Calculations on tetragonal ordered Hf0.5Zr0.5IrCoIn in P-4m2 (-2.4% (001) biaxial strain, out-of-plane dimension fixed) with HSE06 yield a calculated band gap Eg of 0.0 eV.